Computed values

the reaction SiH3Cl* → SiH2Cl* + H* on Co/Si-terminated CoSi(100) precovered with 3.2 Me-amd per nm², 1.56 nm² cell, Me-amd: N,N'-dimethylacetamidinate by rev-vdW-DF2 (remark: the layer has a lower arrangement that the search missed; the surface itself rearranges; the layer rearranges into a higher form than its reference, and a lower one may exist) => Si-H separation at the saddle point for the dissociating bond 2.58 Å, modulus of the imaginary harmonic frequency of the transition structure on a rigid slab 445 cm-1, net QTAIM charge on the adsorbate in the transition state -0.42 e, ZPE difference between transition state and initial state -0.07 eV
SiHI* → SiI* + H* on Co/Si-terminated CoSi₂(110) by rev-vdW-DF2 => Si-H separation at the saddle point for the dissociating bond 2.24 Å, modulus of the imaginary harmonic frequency of the transition structure on a rigid slab 317 cm-1, net QTAIM charge on the adsorbate in the transition state 0.09 e, ZPE difference between transition state and initial state -0.04 eV
hydrogen transfer to the surface (SiH₂I₂* → SiHI₂* + H*) on Si-terminated NbSi₂(10-12) with an initial Si adatom density of 13.7 nm⁻², cell cross-section 1.53 nm^2 by rev-vdW-DF2 (remark: the layer has a lower arrangement that the search missed) => Si-H separation at the saddle point for the dissociating bond 1.66 Å, modulus of the imaginary harmonic frequency of the transition structure on a rigid slab 102 cm-1, net QTAIM charge on the adsorbate in the transition state -0.28 e, ZPE difference between transition state and initial state -0.09 eV
dissociation of adsorbed Si₃H₈ into adsorbed SiH₃SiH₂SiH₂ and H on the Ni-covered, Si-terminated NiSi₂(111) surface (15.6 Ni nm⁻²), cell cross-section 1.15 nm^2 by rev-vdW-DF2 => Si-H separation at the saddle point for the dissociating bond 2.48 Å, modulus of the imaginary harmonic frequency of the transition structure on a rigid slab 298 cm-1, net QTAIM charge on the adsorbate in the transition state 0.18 e, ZPE difference between transition state and initial state -0.06 eV
the reaction SiH2I2* → SiHI2* + H* on Si-terminated TaSi2(10-12) precovered with 7.9 CH3O per nm², 1.53 nm² cell by rev-vdW-DF2 (remark: the layer has a lower arrangement that the search missed; the surface itself rearranges; counts from the reactant's rearranged layer; the top may be too high, as its layer is in a higher form than the reactant's; the search may have missed a lower arrangement of the layer; may include a further rebuilding of the surface) => Si-H separation at the saddle point for the dissociating bond 2.04 Å, modulus of the imaginary harmonic frequency of the transition structure on a rigid slab 103 cm-1, net QTAIM charge on the adsorbate in the transition state -0.97 e, ZPE difference between transition state and initial state -0.10 eV
dissociation of adsorbed SiH₃N(CH₃)₂ into adsorbed SiH₂N(CH₃)₂ and H on PF₃-precovered Ni/Si-terminated NiSi(111) (2.6 PF₃/nm²), cell cross-section 1.16 nm^2 by rev-vdW-DF2 (remark: the saddle has no imaginary mode on a rigid slab; the layer rearranges into a higher form than its reference, and a lower one may exist) => Si-H separation at the saddle point for the dissociating bond 1.78 Å, net QTAIM charge on the adsorbate in the transition state -0.02 e, ZPE difference between transition state and initial state -0.01 eV
splitting of surface-bound SiH₃CH₃ into surface-bound SiH₂CH₃ and one hydrogen adatom on the Si termination of C54-TiSi₂(111) precovered with N(CH₃)₂ at an areal density of 3.7 nm⁻², cell cross-section 1.36 nm^2 by rev-vdW-DF2 (remark: the barrier may be too high, as the path starts above the reactants' lowest state; the layer rearranges into a higher form than its reference, and a lower one may exist) => Si-H separation at the saddle point for the dissociating bond 1.65 Å, modulus of the imaginary harmonic frequency of the transition structure on a rigid slab 74 cm-1, net QTAIM charge on the adsorbate in the transition state -0.25 e, ZPE difference between transition state and initial state -0.04 eV
the reaction Si3H8* → SiH3SiHSiH3* + H* on Mo/Si-terminated tetragonal MoSi2(110) by rev-vdW-DF2 (remark: it probably has a faster way to split) => Si-H separation at the saddle point for the dissociating bond 2.60 Å, modulus of the imaginary harmonic frequency of the transition structure on a rigid slab 200 cm-1, net QTAIM charge on the adsorbate in the transition state -0.74 e, ZPE difference between transition state and initial state -0.03 eV
Si₃H₈* dissociation to SiH₃SiHSiH₃* + H* on the Si-terminated (011) surface of MnP-type RhSi, axes ordered b < a < c, with a precoverage of 12.6 Si per nm², cell cross-section 1.58 nm^2 by rev-vdW-DF2 (remark: the search may have missed a lower arrangement of the layer) => Si-H separation at the saddle point for the dissociating bond 1.67 Å, modulus of the imaginary harmonic frequency of the transition structure on a rigid slab 136 cm-1, net QTAIM charge on the adsorbate in the transition state -0.21 e, ZPE difference between transition state and initial state -0.07 eV